Calculated properties

Compound  Space group  Case  Method  Calculated band gap [eV]  measured
Mg2TiGeO6  R3  -  HSE  4.8  -
α-GeTe(11-20) surface  -  film thickness 10.4 Å  HSE06@PBE  0.9  bulk GeTe (R3m): optical gap = 0.8 eV (crystalline, approximate absorption edge, probably Burstein-shifted above the true gap)
GaAlNAs(11-20) surface  R3m, rhombohedral  film thickness 5.4 Å  GGA-PBEsol  0.3  -
AlN(001) surface  Fm-3m, cubic  film thickness 10.1 Å  HSE06@PBE  4.5  bulk AlN (hexagonal): band gap = 6.2 eV (300 K, direct)
SnSiO4(100) surface  Pmn21, orthorhombic  film thickness 7.4 Å  GGA-PBEsol  0.6  -
ZrTiSi4  F222  (110) surface, 4.3 Å film  r²SCAN  0.0  -
rhombohedral BaTiO3  -  -  WC  2.2  BaTiO3 (tetragonal, P4mm): band gap = 3.3 eV
Ni  -  (11-20) film, approximately 8 Å thick  GGA-PBE  0.0  -